{"formula": "Be3La2As2P2", "sg": "Amm2, #38", "xc": "SCAN", "remark": "doubtful: it includes the strain energy of another functional's geometry", "energy of mixing ΔE_mix (reference states: Be3La2P4 and Be3La2As4, both in space group P-6m2) [meV/atom]": 1.840}